{"compound": "Zn2InTaN4", "space_group": "Pmn21", "method": "DFT-r2SCAN", "ν of the strongest IR band [1/cm]": 648, "absolute infrared intensity of the most intense band [km/mol]": 1923, "summed IR intensity ΣI_IR [km/mol]": 7953, "max. polar LO freq. [1/cm]": 815}
{"compound": "BaTb2O4", "space_group": "Pnma", "method": "DFT-r2SCAN", "total (electronic + ionic) dielectric constant": 19}
{"compound": "LiRhTiO4", "space_group": "Imma", "method": "DFT-r2SCAN", "remark": "has imaginary modes", "most negative phonon frequency [1/cm]": -129, "high-frequency edge of the phonon DOS [1/cm]": 683, "highest longitudinal-optic mode frequency at the Brillouin zone centre [1/cm]": 683}
{"compound": "CoMn2SiO4", "space_group": "Cm", "method": "r2SCAN+U and HSE06", "44 component of the elastic stiffness tensor in Voigt notation [GPa]": 23.3, "55 component of the elastic stiffness tensor in Voigt notation [GPa]": 48.0, "66 component of the elastic stiffness tensor in Voigt notation [GPa]": 43.4, "15 component of the elastic stiffness tensor in Voigt notation [GPa]": -5.5, "25 component of the elastic stiffness tensor in Voigt notation [GPa]": -2.9, "35 component of the elastic stiffness tensor in Voigt notation [GPa]": 5.6}
{"compound": "Fe2SeS3", "space_group": "Pm", "method": "DFT-r2SCAN", "Fe-projected mean phonon frequency [1/cm]": 280, "Se-projected mean phonon frequency [1/cm]": 220, "S-projected mean phonon frequency [1/cm]": 326}
{"compound": "Ca3SiO4Cl2", "space_group": "P21/c", "method": "DFT-r2SCAN", "electronic part of the relative permittivity (ε_el)": 2.85, "phonon contribution to the static permittivity": 5.38, "n": 1.69, "optical birefringence": 0.026, "reflectance in the transparent region below the gap": 0.066, "clamped-ion polarisability [Å³ per formula unit]": 15.7}
{"compound": "Ba2AlSbSe5", "space_group": "Cmc21", "method": "r2SCAN+rVV10", "specific heat c_v at 298 K [kJ/(kg K)]": 0.262}
{"compound": "ordered Ba0.5Sr0.5TiO3", "space_group": "I4mm", "method": "DFT-r2SCAN", "average electronic contribution to the dielectric constant": 5.50, "experiment": "Ba0.5Sr0.5TiO3 (alloy, Pm-3m): electronic permittivity = 5.48 (298 K, square of refractive index, film deposited at 50% OMR, refractive index squared)"}
{"compound": "Rb2CoO3", "space_group": "Cmce", "method": "r2SCAN+U and HSE06", "electronic part of the relative permittivity (ε_el)": 3.51, "phonon contribution to the static permittivity": 4.45, "n": 1.87, "optical birefringence": 0.182, "reflectance in the transparent region below the gap": 0.092, "clamped-ion polarisability [Å³ per formula unit]": 12.4}
{"compound": "CsPdTe", "space_group": "C2/m", "method": "r2SCAN+rVV10", "vibrational free energy at 50 K [meV per atom]": 14, "vibrational free energy at 100 K [meV per atom]": 4, "vibrational free energy at 200 K [meV per atom]": -32, "vibrational free energy at 298 K [meV per atom]": -79, "vibrational free energy at 600 K [meV per atom]": -269, "vibrational free energy at 1000 K [meV per atom]": -581}
{"compound": "KIO3", "space_group": "R3", "method": "DFT-r2SCAN", "remark": "signs depend on the cell's orientation", "d33 (SHG) [pm/V]": -7.36, "d31 (SHG) [pm/V]": -6.94, "d22 (SHG) [pm/V]": -4.14, "d11 (SHG) [pm/V]": 0.04}
{"compound": "Ti4V2O9", "space_group": "Cc", "method": "r2SCAN+U", "calculated band gap [eV]": 0.9}
{"compound": "half-Heusler MgCuSb", "space_group": "F-43m", "method": "HSE06 with spin–orbit coupling", "undoped Seebeck coefficient at 300 K [uV/K]": -1, "undoped Seebeck coefficient at 600 K [uV/K]": -1, "undoped Seebeck coefficient at 900 K [uV/K]": -1}
{"compound": "Ba3Er2Cu2PtO10", "space_group": "C2/m", "system": "at 300 K", "method": "DFT-r2SCAN", "median mean free path of heat carriers [nm]": 41, "median v_g of heat-carrying phonons [km/s]": 2.4, "median τ of heat-carrying phonons [ps]": 13}
{"compound": "Y3ONS2", "space_group": "C2/m", "method": "DFT-r2SCAN", "average volume per atom [A^3/atom]": 19}
{"compound": "Ag2ZnSnTe2S2", "space_group": "Fmm2", "method": "r2SCAN+rVV10", "remark": "without LO-TO splitting", "ω_max(Γ) [1/cm]": 294}